Calculated properties

ωB97X-D3(BJ) predicts that gaseous Zn(OtBu)2 (name: bis(tert-butoxo)zinc) has a distance from the zinc centre to a ligand oxygen atom of 1.771 Å and an O–Zn–O interatomic angle of 175 °.